r2SCAN meta-GGA gives the (100) surface of MgNi2P2 (I4/mmm) (11.5 Å film) a work function of 4.45 eV.

DFT (PBEsol) predicts that the (010) surface of CeCoC2 (Cc) (7.8 Å film) has a work function of 3.13 eV.

DFT (PBEsol) predicts that the (11$\bar{2}$0) surface plane of Ag$_2$LaCa$_2$Ge$_2$ (R$\bar{3}$m) (11.4 Å film) has a work function of 3.32 eV.

HSE06 hybrid DFT predicts that the (110) surface plane of Zn$_2$RhTi$_3$ (P4mm) (8.8 Å film) has a work function of 4.63 eV.

optB88-vdW predicts that the (101) surface plane of GaRuSr (P4/nmm) (7.5 Å film) has a work function of 3.83 eV.

DFT (PBEsol) gives the (001) surface plane of CoNbGe (Pnma) (7.1 Å film) a work function of 4.23 eV.

rev-vdW-DF2 predicts that the (110) surface of MoMnFeAl (F-43m) (8.2 Å film) has a work function of 5.00 eV.

DFT (PBEsol) gives Br substituting for S in a sheet of GaSF (1 in 12) (remark: doubtful) a work function of 3.26 eV.

HSEsol gives the (100) surface plane of NiSrGe$_2$ (Cmmm) (6.2 Å film) a work function of 3.80 eV.

HISS gives the (110) surface of CaPd2Sb (Pnma) (7.8 Å film) a work function of 4.30 eV.

HSE06 hybrid DFT gives a (010)-oriented film of Ag$_6$La$_5$Sr (about 8 Å thick ({110} on the underlying cubic axes)) a work function of 2.88 eV.

MS1 gives the (100) surface of LaAu2GaSn (P4/nmm) (9.1 Å film) a work function of 4.02 eV.

DFT-LDA gives the (10$\bar{1}$0) surface plane of Ag$_3$Rh$_2$Mg$_4$ (P$\bar{3}$m1) (7.7 Å film) a work function of 3.80 eV.

r2SCAN+rVV10 gives the (10$\bar{1}$1) surface plane of Sn$_4$CuCo$_2$ (R$\bar{3}$m) (7.0 Å film) a work function of 4.48 eV.

HLE17 gives a (110)-oriented film of Pt$_4$Rh (about 9 Å thick ({210} on the underlying cubic axes)) a work function of 6.16 eV.

r2SCAN meta-GGA gives a (111)-oriented film of Sn$_3$Y (about 11 Å thick, with Ga for the outermost Sn) a work function of 3.77 eV.

DFT (PBEsol) predicts that the (001) surface of Mn5Ga6 (Immm) (11.8 Å film) has a work function of 4.49 eV.

DFT (PBEsol) gives the (100) surface plane of Sn$_5$Mg$_2$ (P4/mbm) (10.4 Å film) a work function of 4.07 eV.

HSE06 hybrid DFT predicts that the (100) surface of WPt2Ni2 (C2/m) (9.0 Å film) has a work function of 4.86 eV.

DFT-LDA gives the (100) surface of Cs2IrClBr5 (I4mm) (11.0 Å film) a work function of 5.99 eV.

DFT (PBEsol) predicts that a (10$\bar{1}$0)-oriented film of ordered Ba$_{0.5}$Sr$_{0.5}$ (about 11 Å thick) has a work function of 2.48 eV.

HISS gives the (101) surface of MgPd5Ag4 (P4/mmm) (12.3 Å film) (remark: doubtful) a work function of 4.37 eV.

r2SCAN meta-GGA predicts that the (110) surface plane of AlNi$_2$Mg (Fm$\bar{3}$m) (8.3 Å film) has a work function of 4.36 eV.

rVV10 predicts that the (0001) surface plane of Al$_3$Co (P6$_3$/mmc) (7.5 Å film) has a work function of 3.72 eV.

r2SCAN meta-GGA gives the (110) surface plane of AlZn$_2$La$_3$ (P4/mmm) (13.0 Å film) a work function of 3.03 eV.

DFT-LDA predicts that the (11-20) surface of Ag2Cu7 (R-3) (6.8 Å film) (remark: doubtful: the k-mesh, or the interpolation on it, may be too coarse) has a work function of 4.86 eV.

HSE06 hybrid DFT predicts that the (100) surface of ScNi2B2C (I4/mmm) (6.7 Å film) has a work function of 4.29 eV.

r2SCAN meta-GGA predicts that the (110) surface plane of manganese mononitride (I4/m) (5.3 Å film) has a work function of 5.25 eV.

r2SCAN meta-GGA gives the (10$\bar{1}$0) surface plane of indium antimony telluride (P$\bar{3}$m1) (11.2 Å film) a work function of 4.50 eV.

BEEF-vdW predicts that the (001) surface plane of NiCo$_2$ (I4$_1$/amd) (20.7 Å film) has a work function of 4.85 eV.

r2SCAN meta-GGA predicts that the (100) surface plane of CuAg$_7$ (Cmmm) (7.8 Å film) has a work function of 4.20 eV.

DFT (PBEsol) gives the (100) surface plane of Bi$_2$Ag$_2$Ba (P4/nmm) (9.9 Å film) a work function of 3.90 eV.